DFT results

TM gives CdGaAlSSe₃ (No. 1) (remark: doubtful: the cell isn't fully relaxed) a volume of 25 Å³ per atom.

r2SCAN meta-GGA predicts that TiGeO₄ (No. 119) has a volume of 11 Å³ per atom.

vdW-DF-cx predicts that Au₂SnTe₃ (No. 36) (remark: doubtful: the cells may differ in a second way, such as a distortion that only some of them made, so their differences needn't come from the stated change) has a volume of 33 Å³ per atom.

LC-ωPBE predicts that Sn₄S₂SeTe (No. 12) has a volume of 28 Å³ per atom.